Relaxed structures from a DFT study of interstitial Ta at the 90° Shockley partial in Si (Fd-3m)

They can include metastable forms and reference structures, such as a clean host or a free molecule. Learned potentials proposed many of the starting structures, and made any amorphous part.

The defect in the dipole's cell (Si576Ta, charge +2), relaxed in r2SCAN:
577
Lattice="18.8433 -18.9121 -0.0004 21.0148 18.9121 -0.0003 0 0 15.3992" pbc="T T T"
Si 16.449 -12.991 0.037
Si 23.08 -12.986 0.045
Si 18.666 -12.202 0.036
Si 25.254 -12.151 0.041
Si 11.929 -9.831 0.024
Si 7.477 -6.649 0.046
Si 9.708 -5.784 0.043
Si 31.912 -3.242 0.048
Ta 30.426 0.959 0.007
Si 30.643 3.519 0.015
Si 30.707 5.907 0.024
Si 32.965 6.684 0.034
Si 26.25 9.071 0.003
Si 28.49 9.865 0.027
Si 15.187 12.14 0.024
Si 21.759 12.212 0.031
Si 17.355 12.984 0.029
Si 23.972 13.003 0.043
Si 21.001 -16.149 0.093
Si 16.55 -15.351 0.072
Si 9.699 -3.369 0.066
Si 5.072 -2.745 0.102
Si 31.734 -0.999 0.136
Si 35.354 2.742 0.075
Si 8.642 2.897 0.13
Si 4.337 3.571 0.099
Si 17.262 15.336 0.072
Si 23.875 15.363 0.082
Si 19.433 16.156 0.081
Si 37.958 -0.398 0.16
Si 2.479 0.405 0.179
Si 35.7 0.393 0.203
Si 4.737 -0.39 0.253
Si 9.089 0.62 0.531
Si 11.358 0.626 1.425
Si 15.742 -0.398 1.698
Si 26.482 -3.553 1.848
Si 13.152 -3.473 1.825
Si 19.904 -3.544 1.84
Si 28.687 -2.779 1.833
Si 15.452 -2.743 1.825
Si 22.141 -2.736 1.839
Si 22.388 -0.383 1.789
Si 29.001 -0.438 1.76
Si 18.004 0.389 1.767
Si 24.637 0.422 1.776
Si 18.281 2.737 1.824
Si 11.771 2.909 1.786
Si 20.513 3.549 1.841
Si 13.985 3.593 1.807
Si 14.049 5.932 1.847
Si 15.285 -9.848 1.924
Si 21.949 -9.838 1.922
Si 28.517 -9.798 1.873
Si 17.519 -9.061 1.917
Si 24.146 -9.026 1.916
Si 30.733 -6.788 1.872
Si 17.558 -6.695 1.879
Si 24.176 -6.678 1.882
Si 13.087 -5.854 1.879
Si 19.793 -5.904 1.875
Si 26.385 -5.898 1.865
Si 24.931 2.769 1.859
Si 27.209 3.544 1.921
Si 20.627 5.908 1.875
Si 27.307 5.909 1.912
Si 16.259 6.688 1.868
Si 22.856 6.706 1.887
Si 9.682 6.798 1.865
Si 16.288 9.029 1.906
Si 22.898 9.069 1.919
Si 11.9 9.807 1.869
Si 18.481 9.845 1.915
Si 25.127 9.857 1.933
Si 17.686 -16.145 2.005
Si 19.886 -15.348 2.009
Si 13.067 -13.035 1.966
Si 19.781 -12.991 1.966
Si 15.302 -12.224 1.955
Si 21.981 -12.194 1.963
Si 10.813 -9.019 1.955
Si 10.829 -6.615 1.957
Si 32.935 -6.051 1.974
Si 6.322 -5.882 1.977
Si 6.25 -3.51 2.014
Si 35.002 -2.765 1.996
Si 8.471 -2.647 2.026
Si 31.877 2.616 1.975
Si 5.434 2.77 2.034
Si 34.132 3.493 1.96
Si 7.563 3.662 2.042
Si 7.503 5.994 1.972
Si 29.572 6.646 1.973
Si 29.606 9.051 1.955
Si 18.45 12.2 1.952
Si 25.109 12.226 1.963
Si 20.646 12.999 1.961
Si 20.542 15.356 2.001
Si 22.738 16.153 2.013
Si 32.915 -3.731 2.074
Si 1.41 -0.399 2.096
Si 34.504 -0.429 2.071
Si 39.015 0.408 2.081
Si 32.1 0.257 2.199
Si 5.806 0.423 2.2
Si 8.086 -0.311 2.389
Si 12.375 -0.305 3.421
Si 14.669 0.403 3.6
Si 27.882 0.364 3.626
Si 12.03 -2.647 3.742
Si 19.075 -0.404 3.703
Si 25.65 -0.388 3.706
Si 21.323 0.41 3.724
Si 14.992 2.747 3.726
Si 10.768 3.757 3.736
Si 18.631 -9.846 3.847
Si 25.222 -9.823 3.845
Si 14.165 -9.052 3.845
Si 20.848 -9.053 3.841
Si 27.419 -9.05 3.801
Si 14.198 -6.669 3.807
Si 20.882 -6.693 3.806
Si 27.422 -6.731 3.79
Si 29.637 -6.05 3.784
Si 16.453 -5.905 3.799
Si 23.096 -5.889 3.802
Si 29.636 -3.745 3.755
Si 16.555 -3.541 3.757
Si 23.201 -3.534 3.77
Si 18.817 -2.756 3.762
Si 25.419 -2.741 3.758
Si 28.336 2.682 3.814
Si 21.59 2.762 3.771
Si 17.217 3.527 3.752
Si 23.843 3.562 3.789
Si 17.325 5.882 3.789
Si 23.959 5.924 3.813
Si 10.774 6.062 3.779
Si 12.993 6.737 3.776
Si 19.536 6.693 3.803
Si 26.206 6.709 3.841
Si 12.998 9.058 3.798
Si 19.575 9.052 3.836
Si 15.206 9.801 3.839
Si 21.787 9.851 3.848
Si 21.002 -16.151 3.94
Si 16.523 -15.36 3.91
Si 16.44 -12.998 3.885
Si 23.078 -12.99 3.894
Si 18.659 -12.208 3.883
Si 25.251 -12.157 3.89
Si 11.925 -9.851 3.875
Si 7.479 -6.647 3.897
Si 9.709 -5.783 3.894
Si 9.701 -3.368 3.916
Si 31.765 -2.898 3.947
Si 35.312 2.742 3.912
Si 30.68 3.358 3.901
Si 4.337 3.569 3.947
Si 30.708 5.785 3.884
Si 32.937 6.659 3.888
Si 26.248 9.081 3.861
Si 28.491 9.867 3.883
Si 15.187 12.128 3.891
Si 21.76 12.211 3.881
Si 17.347 12.995 3.877
Si 23.974 13.002 3.892
Si 17.249 15.353 3.922
Si 23.878 15.362 3.93
Si 19.424 16.16 3.926
Si 5.074 -2.746 3.95
Si 37.892 -0.401 3.977
Si 2.486 0.405 4.022
Si 35.596 0.382 4.006
Si 8.641 2.897 3.98
Si 4.742 -0.391 4.1
Si 31.23 -0.623 4.274
Si 9.089 0.62 4.38
Si 11.358 0.627 5.275
Si 29.017 -0.607 5.378
Si 15.745 -0.398 5.553
Si 18.008 0.386 5.626
Si 24.619 0.42 5.641
Si 11.769 2.909 5.636
Si 28.517 -9.796 5.724
Si 30.735 -6.784 5.719
Si 17.56 -6.693 5.73
Si 24.163 -6.694 5.731
Si 13.088 -5.855 5.728
Si 19.793 -5.903 5.727
Si 26.368 -5.925 5.712
Si 26.428 -3.587 5.689
Si 13.153 -3.474 5.676
Si 19.904 -3.543 5.693
Si 28.641 -2.9 5.668
Si 15.454 -2.744 5.677
Si 22.138 -2.736 5.694
Si 22.38 -0.383 5.658
Si 18.28 2.735 5.677
Si 24.947 2.763 5.707
Si 20.51 3.547 5.698
Si 27.239 3.519 5.732
Si 13.983 3.594 5.658
Si 14.047 5.934 5.699
Si 20.627 5.907 5.727
Si 16.26 6.681 5.718
Si 22.856 6.706 5.742
Si 9.682 6.8 5.715
Si 11.901 9.811 5.72
Si 17.674 -16.145 5.843
Si 13.083 -13.02 5.816
Si 19.777 -12.994 5.814
Si 15.31 -12.212 5.805
Si 21.977 -12.2 5.812
Si 15.291 -9.84 5.774
Si 21.942 -9.845 5.772
Si 17.523 -9.057 5.767
Si 10.814 -9.024 5.802
Si 24.139 -9.038 5.765
Si 10.83 -6.619 5.806
Si 32.919 -5.992 5.796
Si 6.323 -5.881 5.828
Si 31.942 2.65 5.844
Si 34.162 3.52 5.838
Si 27.322 5.889 5.757
Si 7.502 5.994 5.822
Si 29.588 6.629 5.803
Si 16.29 9.021 5.755
Si 29.61 9.036 5.802
Si 22.898 9.069 5.771
Si 18.48 9.846 5.761
Si 25.125 9.863 5.788
Si 18.45 12.203 5.795
Si 25.11 12.23 5.815
Si 20.646 13.002 5.807
Si 20.544 15.36 5.843
Si 19.877 -15.351 5.851
Si 32.864 -3.658 5.852
Si 6.251 -3.51 5.863
Si 34.992 -2.764 5.853
Si 8.472 -2.646 5.876
Si 1.397 -0.398 5.923
Si 38.994 0.407 5.894
Si 5.432 2.77 5.884
Si 7.563 3.663 5.892
Si 22.739 16.155 5.857
Si 34.593 -0.422 5.986
Si 5.808 0.424 6.049
Si 32.303 0.304 6.119
Si 8.087 -0.31 6.239
Si 12.371 -0.306 7.271
Si 28.051 0.317 7.391
Si 14.664 0.402 7.45
Si 25.755 -0.389 7.508
Si 27.425 -6.727 7.641
Si 29.643 -6.049 7.637
Si 29.651 -3.746 7.612
Si 16.558 -3.54 7.61
Si 23.21 -3.526 7.622
Si 18.821 -2.755 7.617
Si 25.431 -2.734 7.609
Si 12.028 -2.648 7.592
Si 19.082 -0.403 7.566
Si 21.334 0.408 7.592
Si 14.989 2.746 7.576
Si 28.385 2.667 7.623
Si 21.599 2.761 7.622
Si 17.213 3.524 7.602
Si 23.855 3.558 7.635
Si 10.768 3.759 7.587
Si 17.325 5.877 7.638
Si 10.773 6.064 7.63
Si 12.992 6.743 7.628
Si 16.452 -12.986 7.734
Si 23.076 -12.99 7.744
Si 18.668 -12.2 7.734
Si 25.251 -12.157 7.74
Si 11.93 -9.846 7.725
Si 18.637 -9.839 7.697
Si 25.223 -9.822 7.696
Si 14.169 -9.047 7.695
Si 20.853 -9.047 7.692
Si 27.42 -9.046 7.652
Si 7.479 -6.651 7.746
Si 14.201 -6.666 7.658
Si 20.888 -6.688 7.657
Si 16.456 -5.903 7.651
Si 23.102 -5.884 7.653
Si 9.709 -5.786 7.743
Si 30.717 3.385 7.738
Si 30.716 5.8 7.733
Si 23.964 5.92 7.664
Si 19.534 6.694 7.652
Si 26.213 6.699 7.681
Si 32.945 6.668 7.736
Si 12.996 9.066 7.651
Si 19.575 9.054 7.683
Si 26.252 9.074 7.707
Si 15.203 9.813 7.672
Si 21.787 9.853 7.697
Si 28.494 9.862 7.727
Si 15.182 12.144 7.704
Si 21.761 12.214 7.727
Si 17.351 12.991 7.722
Si 23.973 13.006 7.742
Si 20.992 -16.15 7.788
Si 16.55 -15.346 7.767
Si 9.699 -3.37 7.766
Si 31.788 -2.901 7.788
Si 5.074 -2.744 7.798
Si 37.96 -0.395 7.833
Si 35.356 2.758 7.769
Si 8.641 2.899 7.83
Si 4.33 3.568 7.796
Si 17.261 15.344 7.76
Si 23.877 15.366 7.777
Si 19.434 16.159 7.771
Si 4.734 -0.389 7.942
Si 2.474 0.405 7.859
Si 35.712 0.404 7.862
Si 31.325 -0.621 8.126
Si 9.087 0.621 8.231
Si 11.355 0.626 9.125
Si 29.11 -0.589 9.242
Si 15.739 -0.398 9.402
Si 26.455 -3.569 9.539
Si 13.151 -3.474 9.526
Si 19.916 -3.538 9.546
Si 28.672 -2.875 9.52
Si 15.451 -2.744 9.527
Si 22.156 -2.731 9.548
Si 22.449 -0.383 9.502
Si 18 0.388 9.476
Si 24.728 0.406 9.477
Si 18.278 2.737 9.527
Si 24.972 2.757 9.547
Si 11.768 2.908 9.486
Si 20.51 3.55 9.543
Si 27.263 3.502 9.547
Si 13.982 3.595 9.507
Si 14.046 5.934 9.548
Si 15.296 -9.834 9.624
Si 21.948 -9.839 9.623
Si 28.518 -9.792 9.575
Si 17.528 -9.052 9.618
Si 24.145 -9.03 9.616
Si 30.735 -6.769 9.579
Si 17.566 -6.688 9.581
Si 24.173 -6.684 9.582
Si 32.936 -6.021 9.63
Si 13.087 -5.854 9.578
Si 19.8 -5.898 9.579
Si 26.38 -5.909 9.563
Si 20.626 5.909 9.575
Si 27.333 5.878 9.593
Si 29.592 6.637 9.646
Si 16.259 6.683 9.561
Si 22.856 6.707 9.588
Si 9.681 6.803 9.566
Si 16.291 9.022 9.588
Si 22.897 9.07 9.619
Si 11.899 9.823 9.577
Si 18.482 9.844 9.609
Si 25.126 9.86 9.633
Si 18.454 12.199 9.64
Si 17.683 -16.14 9.703
Si 19.884 -15.346 9.709
Si 13.093 -13.011 9.662
Si 19.782 -12.989 9.665
Si 15.319 -12.205 9.655
Si 21.982 -12.195 9.663
Si 10.815 -9.021 9.651
Si 10.83 -6.617 9.656
Si 6.321 -5.881 9.674
Si 32.901 -3.699 9.666
Si 6.248 -3.508 9.712
Si 35.015 -2.773 9.688
Si 8.469 -2.646 9.725
Si 31.969 2.654 9.672
Si 5.43 2.771 9.732
Si 34.181 3.53 9.684
Si 7.561 3.663 9.741
Si 7.502 5.996 9.673
Si 29.611 9.041 9.652
Si 25.108 12.229 9.664
Si 20.649 13.001 9.655
Si 20.55 15.358 9.689
Si 22.744 16.156 9.707
Si 1.421 -0.395 9.782
Si 34.682 -0.42 9.803
Si 39.034 0.416 9.753
Si 32.429 0.319 9.907
Si 5.798 0.423 9.897
Si 8.08 -0.31 10.087
Si 12.369 -0.306 11.121
Si 28.178 0.331 11.322
Si 14.661 0.403 11.299
Si 12.026 -2.647 11.441
Si 19.089 -0.403 11.403
Si 25.847 -0.383 11.383
Si 21.346 0.407 11.416
Si 14.99 2.747 11.424
Si 10.766 3.757 11.436
Si 18.641 -9.837 11.548
Si 25.229 -9.814 11.546
Si 14.171 -9.046 11.544
Si 20.858 -9.043 11.543
Si 27.426 -9.035 11.503
Si 14.201 -6.665 11.508
Si 20.897 -6.682 11.508
Si 27.435 -6.711 11.493
Si 29.646 -6.006 11.498
Si 16.456 -5.902 11.499
Si 23.114 -5.874 11.504
Si 29.667 -3.688 11.484
Si 16.557 -3.539 11.458
Si 23.236 -3.517 11.476
Si 18.82 -2.754 11.463
Si 25.466 -2.72 11.467
Si 28.393 2.681 11.457
Si 21.6 2.76 11.463
Si 17.213 3.532 11.451
Si 23.856 3.554 11.466
Si 17.322 5.887 11.488
Si 23.963 5.917 11.507
Si 10.773 6.062 11.479
Si 12.991 6.741 11.477
Si 19.534 6.696 11.501
Si 26.215 6.689 11.517
Si 12.997 9.063 11.499
Si 19.573 9.054 11.533
Si 15.212 9.791 11.516
Si 21.786 9.853 11.546
Si 15.202 12.113 11.534
Si 21.002 -16.148 11.641
Si 16.544 -15.346 11.627
Si 16.454 -12.986 11.586
Si 23.08 -12.986 11.595
Si 18.671 -12.198 11.585
Si 25.254 -12.15 11.592
Si 11.932 -9.843 11.574
Si 7.476 -6.646 11.595
Si 9.707 -5.783 11.592
Si 9.697 -3.368 11.615
Si 31.848 -2.946 11.592
Si 35.342 2.755 11.626
Si 30.716 3.386 11.557
Si 4.337 3.572 11.648
Si 30.725 5.804 11.573
Si 32.951 6.67 11.582
Si 26.251 9.069 11.553
Si 28.49 9.869 11.571
Si 21.759 12.214 11.579
Si 17.36 12.984 11.57
Si 23.972 13.005 11.592
Si 17.275 15.339 11.601
Si 23.875 15.364 11.63
Si 19.445 16.157 11.619
Si 5.072 -2.745 11.65
Si 37.989 -0.393 11.685
Si 2.481 0.407 11.723
Si 35.75 0.409 11.698
Si 8.639 2.898 11.68
Si 31.469 -0.661 11.828
Si 4.737 -0.39 11.8
Si 9.083 0.62 12.08
Si 11.353 0.626 12.975
Si 15.742 -0.397 13.246
Si 29.426 -0.41 13.203
Si 22.424 -0.384 13.339
Si 18.005 0.39 13.315
Si 24.696 0.409 13.289
Si 11.768 2.908 13.335
Si 28.519 -9.794 13.423
Si 30.737 -6.77 13.423
Si 17.562 -6.691 13.429
Si 24.197 -6.659 13.432
Si 13.087 -5.853 13.427
Si 19.797 -5.901 13.426
Si 26.41 -5.868 13.415
Si 13.151 -3.473 13.375
Si 19.911 -3.541 13.392
Si 26.533 -3.512 13.392
Si 15.451 -2.743 13.374
Si 22.15 -2.733 13.389
Si 28.751 -2.713 13.395
Si 18.281 2.739 13.373
Si 24.95 2.757 13.389
Si 20.514 3.549 13.389
Si 27.237 3.498 13.37
Si 13.983 3.593 13.356
Si 14.048 5.932 13.396
Si 20.627 5.909 13.423
Si 27.319 5.878 13.443
Si 16.258 6.689 13.417
Si 22.857 6.706 13.433
Si 9.683 6.801 13.415
Si 11.899 9.821 13.424
Si 13.083 -13.023 13.511
Si 19.786 -12.986 13.516
Si 15.315 -12.214 13.506
Si 21.986 -12.188 13.514
Si 15.291 -9.84 13.474
Si 21.957 -9.829 13.472
Si 17.525 -9.056 13.467
Si 10.814 -9.018 13.497
Si 24.157 -9.012 13.466
Si 10.829 -6.614 13.505
Si 32.959 -6.078 13.464
Si 6.32 -5.881 13.526
Si 32.961 -3.77 13.456
Si 35.042 -2.779 13.538
Si 31.915 2.631 13.503
Si 7.503 5.995 13.522
Si 29.574 6.65 13.468
Si 16.287 9.031 13.451
Si 22.897 9.069 13.468
Si 29.605 9.054 13.496
Si 18.481 9.844 13.462
Si 25.126 9.857 13.48
Si 18.451 12.199 13.496
Si 25.108 12.227 13.512
Si 20.646 13.001 13.509
Si 20.544 15.358 13.547
Si 17.69 -16.141 13.554
Si 19.89 -15.344 13.558
Si 6.248 -3.509 13.564
Si 8.469 -2.646 13.576
Si 1.414 -0.397 13.643
Si 32.496 0.309 13.638
Si 39.021 0.411 13.626
Si 5.433 2.771 13.584
Si 34.159 3.51 13.561
Si 7.563 3.663 13.592
Si 22.739 16.155 13.562
Si 34.743 -0.418 13.653
Si 5.802 0.424 13.751
Si 8.082 -0.311 13.94
Si 12.372 -0.306 14.969
Si 14.666 0.403 15.146
Si 19.08 -0.402 15.247
Si 25.687 -0.41 15.235
Si 27.432 -6.716 15.341
Si 29.645 -6.018 15.345
Si 16.455 -5.902 15.348
Si 29.649 -3.695 15.324
Si 16.556 -3.539 15.306
Si 23.214 -3.528 15.319
Si 18.818 -2.754 15.309
Si 25.449 -2.757 15.311
Si 12.028 -2.647 15.291
Si 21.332 0.41 15.258
Si 27.925 0.369 15.251
Si 14.991 2.746 15.273
Si 21.599 2.762 15.313
Si 17.215 3.53 15.3
Si 23.855 3.558 15.321
Si 10.768 3.757 15.286
Si 17.323 5.885 15.338
Si 10.775 6.062 15.328
Si 12.994 6.739 15.325
Si 12.999 9.06 15.346
Si 18.637 -9.841 15.397
Si 25.228 -9.815 15.395
Si 14.171 -9.045 15.394
Si 20.854 -9.047 15.392
Si 27.426 -9.039 15.351
Si 14.2 -6.664 15.357
Si 20.89 -6.688 15.355
Si 23.106 -5.883 15.351
Si 28.261 2.769 15.366
Si 23.96 5.92 15.357
Si 19.535 6.695 15.351
Si 26.21 6.694 15.372
Si 19.573 9.054 15.385
Si 15.206 9.81 15.383
Si 21.786 9.851 15.397
